First-principles data

single Mo adatom on monolayer h-BN
functional: r2SCAN+rVV10
distance to the nearest N atom (at its lowest site): 3.08 Å
height above the clean surface's outermost atom (at its lowest site): 3.03 Å
Bader charge (at its lowest site): 0.06 e
magnitude of its Hirshfeld spin moment (at its lowest site): 5.71 μB

AlCl3 adsorbed on fluorinated monoclinic ZrO2(001), with 7.5 bridging F per nm², coverage 0.93 per nm², intact
functional: RPBE-D3//r2SCAN+rVV10
remark: not checked against measurements; counts from the monomer, though the vapour can be largely dimers
adsorption energy (negative if bound): -1.66 eV

a-In–Ga–Zn–O with cation ratio In:Ga:Zn = 1:3:2, O atom (bonded to 2 Ga and 1 Zn; 3.48 Å from the defect) at an O vacancy holding two H (charge 0; as two H on metals; the missing O was bonded to 2 Ga and 1 Zn; nearest metals Ga at 1.7 Å, Zn at 2.0 Å, Ga at 2.0 Å, Ga at 3.1 Å and In at 3.4 Å)
functional: LAK on r2SCAN geometries
remark: such values missed their lab check; a learned potential made the glass
quadrupole coupling C_Q of ¹⁷O: 5.40 MHz

gaseous CrF4, name: chromium tetrafluoride
functional: binary-encounter-Bethe (BEB) theory on Hartree-Fock orbitals with an ωB97M-V threshold
remark: not checked against measurements; its ionization threshold is unsure; Hartree-Fock's electronic state may differ from DFT's
total electron-impact ionization cross section at 15 eV: 0.0759 Å²
total electron-impact ionization cross section at 20 eV: 0.369 Å²
total electron-impact ionization cross section at 30 eV: 2.24 Å²
total electron-impact ionization cross section at 50 eV: 4.49 Å²
total electron-impact ionization cross section at 70 eV: 5.57 Å²
total electron-impact ionization cross section at 100 eV: 6.22 Å²

MoO2I2(ads) → MoO2I(ads) + I(ads) on Si-terminated tetragonal MoSi2(112)
functional: rev-vdW-DF2
remark: this method puts whole depositions too far uphill; the surface itself rearranges
reaction energy (each species adsorbed separately): -1.03 eV

bixbyite In2O3 in Ia-3, no. 206, Zn at an interstitial site, charge state +2, free-carrier scattering neglected, defect concentration 1 × 10²⁰ cm⁻³, T = 300 K, RTA
functional: HSE06 (partly with r2SCAN force constants) + T-matrix and Boltzmann transport
remark: the same calculation in r2SCAN missed its lab check on dopants that give free carriers; the defect's scattering is probably a little low
phonon frequency (below which 50% of the heat is carried): 1.2 THz
phonon mean free path (below which 50% of the heat is carried): 170 nm

SiH(NMe2)3 adsorbed on hydroxylated monoclinic HfO2(-111), with 2.3 terminal OH, 2.3 bridging OH and 2.3 H2O per nm², associative (non-dissociative) adsorption at 0.76 nm⁻²
functional: HSE06-D3//r2SCAN+rVV10
remark: not checked against measurements
adsorption energy (negative if bound): -1.04 eV

surface reaction Ir(CH2CCH2)(CO)3(a) → Ir(CO)3(a) + CH2CCH2(a) over Si-terminated IrSi(011) (axes b < a < c)
functional: r2SCAN+rVV10//rev-vdW-DF2
remark: this method puts whole depositions too far uphill
reaction energy (each species adsorbed separately): -0.33 eV

amorphous InGaZnO4 generated with a cooling rate of 270 K/ps, O atom (bonded to 1 In, 1 Ga and 2 Zn; 3.17 Å from the defect) at an O vacancy holding one H (charge +1; as H on metal; the missing O was bonded to 1 In, 1 Ga and 2 Zn; nearest metals Ga at 1.9 Å, Zn at 2.0 Å, In at 2.1 Å, Zn at 2.6 Å and Ga at 3.5 Å)
functional: r2SCAN
remark: such values missed their lab check; a learned potential made the glass
quadrupole coupling C_Q of ¹⁷O: 2.70 MHz
field-gradient asymmetry η: 0.70

OSG network (SiCOH) of composition Si22C22O33H66 with as many CH3 groups as silicon atoms, reaction Si-CH3 + HCl → Si-Cl + CH4 of one molecule with one Si-CH3 bond, minimum over the sampled bonds of this type
functional: PBE0-D3(BJ) on r2SCAN+rVV10 geometries
remark: the same calculation in r2SCAN+rVV10 missed its lab check on reaction energies; the glass is a bond-switching model
reaction energy (from the free gas and the empty glass, with the by-product removed to the gas, negative if favourable): -1.19 eV

zinc blende AlN with Ca on 25% of the cation sites and Ti on 25% of the cation sites, stress-free, one quasi-random Al24Ca12Ti12N48 cell
functional: r2SCAN+rVV10
effective coordination number of N: 3.3
mean bond length of N: 1.938 Å

AlN, Na incorporated on the Al sublattice
functional: DD-RSH-CAM
transition level above valence band (-1/-2): 2.53 eV
transition level below conduction band (-1/-2): 3.87 eV

α-cristobalite SiO2(101) with 4.9 single silanols per nm², etch step (*NH)3SiF + HCl(g) → (*NH)2SiClF + *NH2 (HCl breaking the Si-N back bond; NH in place of three of the site's O neighbours), 1.63 nm² cell
functional: r2SCAN+rVV10
length of the new Si-Cl bond in the product: 2.08 Å
length of the new N-H bond in the product: 1.01 Å

isolated neutral Mg–Sb atom pair, lowest state found, impact parameter b = 0, vs. E_cm
functional: scalar-relativistic LDA
remark: not checked against measurements; the basis may hold a barely bound electron too tightly
distance of closest approach (at 3000 eV): 0.3542 Å

Ba-doped rock-salt MgO (4 Ba replacing Mg in 16 formula units), one quasirandom arrangement, vanishing stress tensor, sp. gr. P1
functional: HSE06 on r2SCAN+rVV10 geometries
remark: not checked against measurements; the rock-salt cell is probably only metastable; the rock-salt cell is partly reconstructed
calculated band gap: 4.54 eV

adsorbate-free Ru (0001) facet, C atom (in C4H10AlO; bonded to 3 H and C; one of 2 alike) of reacted AlMe2(OiPr) (split into C4H10AlO (on Ru) and CH3 (on Ru)), surface coverage 0.99 nm⁻²
functional: r2SCAN ΔSCF on r2SCAN+rVV10 geometries
remark: its lab check passed, but had no case like this; other products may be lower; a charge-transfer final state, so the main line may lie higher
core-level C 1s binding energy (from the Fermi level, calibrated to one measured line): 284.91 eV